| formula | space group | functional | remark | formation energy [eV/atom] | expt. |
|---|---|---|---|---|---|
| Hg₅MgSe₂Te₄ | P3m1 | r2SCAN+rVV10 | - | -0.31 | - |
| BeZn₃SSe₃ | P3m1 | PBEsol+D3(BJ) | doubtful: it includes the strain energy of another functional's geometry | -0.67 | - |
| zinc metasilicate | Amm2 | RPA@r2SCAN | - | -2.44 | ZnSiO3 (phase not stated): formation enthalpy = -294.6 kcal/mol (298 K) |
| Sr4GeSI2 | P2/m | AM05 | - | -1.38 | - |
| Hf₂Sn₂Se₅S₃ | Cm | PET-OMat-S+D3(BJ) (machine-learned potential) | - | -0.96 | - |
| Li₂YScSeS₃ | Pm | AM05 | - | -1.73 | - |
| GaGePb | R-3m | optPBE-vdW | - | 0.21 | - |
| CaRhAl₄Si₂ | P4/mmm | LAK | doubtful: it includes the strain energy of another functional's geometry | -0.50 | - |
| Ga₄NP₂As | Pmm2 | HSE06 | - | -0.32 | - |
| LuInGa2N4 | I-4 | PET-MAD-S 1.6 (machine-learned potential) | - | -0.75 | - |
| Mo₃AlNi₂ | P3m1 | r2SCAN | - | 0.15 | - |
| AlB2-type chromium diboride | - | RPA@PBEsol | doubtful: it includes the strain energy of another functional's geometry | -0.32 | formation enthalpy = -31 kcal/mol (C32, hexagonal) |